DFT results

| Formula | Case | Functional | Remark | Estimated residual outward kinetic energy of Cl after escape, for a recoil energy of 4.921 eV [eV] |
|---|---|---|---|---|
| initially bare amorphous InGaZnO4, then modified (added HCl: 3.4 per nm²) | recoil ejection of Cl from the surface, kick along the outward normal to the Cl atom, which has 1 Cl-In bond to the surface and lies 0.01 Å below the highest atom, 1.16 nm² cell at 0 K | r2SCAN molecular dynamics | not checked against measurements; the fragment may still share charge with the slab where its flight was stopped; a learned potential made the glass | 0.26 |